- SrLa₃₁ [Pm3̄m]: DFT-r2SCAN magnetization M 0.00 μB per atom